Simulation summary

cubic VSrO$_{3}$, spins ferromagnetic by LAK (remark: doubtful) => formation energy -3.1 eV atom⁻¹
orthorhombic Sr$_{2}$SI$_{2}$ [Ibam] by GLLB-SC => calculated band gap E$_{g}$ 6.0 eV